Computed values

Q: What does r²SCAN+rVV10 give for (10$\bar{1}$0)-oriented wurtzite ZnO with 4.5 HF/nm² adsorbed on a previously adsorbate-free surface (in-plane supercell area: 1.34 nm2) (remark: a rebuilt layer, which a real surface needn't reach)?
A: The mean Bader charge (added F bonded to 3 Zn) is -0.78 e and the mean F-Zn bond length (added F bonded to 3 Zn) is 2.045 Å.

Q: What does r²SCAN+rVV10 give for an initially bare amorphous HfO$_2$ slab with 2.5 O/nm² removed and 2 Br added in place of each (in-plane supercell area: 1.20 nm2) (remark: a rebuilt layer, which a real surface needn't reach; one patch of a glass that a learned potential made)?
A: The mean Bader charge (added Br bonded to 2 Hf) is -0.65 e and the mean Br-Hf bond length (added Br bonded to 2 Hf) is 2.804 Å.